Computed values

HISS predicts that a C dangling bond (backed by three Si, a C adatom over a second-layer C) with added H near the interface of SiO2 on the polar faces of 4H-SiC (0.4 Å into the amorphous SiO2 from interface 1, the Si face, (0001), of 4H-SiC against SiO2) (remark: one site in one model; shallow levels aren't counted; a lower structure may be missing; the defect moves or rebonds away from this site) has a trap charge state in equilibrium with E$_{F}$ at E$_{v}$ of 4H-SiC of 2 e and a stable charge state at the CBM of 4H-SiC of 0.00 e.